DFT results

At the PBE level, Ga2InAs3 (Imm2) shows a bulk modulus of 56 GPa.